Within DFT-r2SCAN, aluminium diboride [Immm, orthorhombic] is found to have a V/N of 9.2 Å³/atom. Within r2SCAN's bands fitted to HSE06's (with spin-orbit coupling), Be<sub>2</sub>AsN<sub>3</sub> [Imm2, orthorhombic] (temperature: 300, bands: hse06, carriers: holes, doping: 19) is found to have a SOC-included HSE06 gap of the input bands of 3.94 eV. copper(II) titanate [Cc, monoclinic] was studied in r2SCAN+U with the gap of HSE06, with independent particles, where its k<sub>film</sub>(193 nm) equals 1.17 and its thin-film refractive index (n) at λ = 193 nm equals 2.26. Y2CTe [R-3m] was studied in r2SCAN+rVV10, where its theoretical bandgap energy equals 0.00 eV.